First-principles data

[DFT-r2SCAN] a-InGaZnO4 (cooling rate 270 K/ps), Ga atom (bonded to 4 O; 2.64 Å from the defect) at interstitial H (charge -1; as a hydroxyl; nearest metals Ga at 2.3 Å, Ga at 2.6 Å, In at 2.9 Å, Ga at 2.9 Å and Zn at 3.0 Å) (remark: not checked against measurements; a learned potential made the glass; metals trap two of the electrons, and in HSE06 such forms are almost never as stable as charge +1; includes a lasting rearrangement of the glass; without the cell's charged background, about 0.2 eV higher per unit of positive charge; with the core hole its sign may differ): Ga 1s XPS binding energy shift (initial-state approximation) referenced to the mean of all Ga sites in the defect-free film = -0.02 eV, initial-state gallium 1s core-electron binding energy minus that of the same atom without the defect = -0.17 eV